Computed values

WEuRa2O6 (space group Fm-3m, cubic)
functional: r2SCAN+U
T_Curie: 6.3 K
T_ord (mean field): 7.5 K
Curie-Weiss temperature θ_CW: 7.5 K
energy width of the spin-wave spectrum: 0.67 meV
spin wave stiffness parameter D_sw: 4.2 meV Å²
exchange stiffness: 0.07 pJ/m

PtNi2La (space group R-3m, rhombohedral)
functional: r2SCAN meta-GGA
T_Curie: 71 K
spin wave stiffness parameter D_sw: 756 meV Å²
exchange stiffness: 2.1 pJ/m

BaMn3Fe3O11 (space group Cmcm)
functional: r2SCAN meta-GGA
T_Curie: 472 K
T_ord (mean field): 816 K
Curie-Weiss temperature θ_CW: -804 K
energy width of the spin-wave spectrum: 109 meV
spin wave stiffness parameter D_sw: 616 meV Å²
exchange stiffness: 6.4 pJ/m

Fe4NiCuO8 (space group C2/m, monoclinic)
functional: r2SCAN meta-GGA
T_Curie: 736 K
T_ord (mean field): 1010 K
Curie-Weiss temperature θ_CW: -1070 K
energy width of the spin-wave spectrum: 167 meV
spin wave stiffness parameter D_sw: 1630 meV Å²
exchange stiffness: 13 pJ/m